DFT results

AuAl (P2_1/m), 0.2 at.% Al-rich, unit cell with β = 92° by r²SCAN + dilute-defect thermodynamics (remark: this method missed its lab check on diffusion in compounds; a lower path may exist) → effective activation energy at 300 °C of diffusion by the Au vacancy, formation plus migration (across (100)) 1.65 eV, effective activation energy at 300 °C of diffusion by the Al antisite-vacancy pair, formation plus migration (across (100)) 1.51 eV, effective activation energy at 300 °C of diffusion by the Au antisite-vacancy pair, formation plus migration (across (100)) 4.04 eV, effective activation energy at 300 °C of diffusion by the divacancy, formation plus migration (across (100)) 2.32 eV, effective activation energy at 300 °C of diffusion by the Al interstitial, formation plus migration (across (100)) 2.08 eV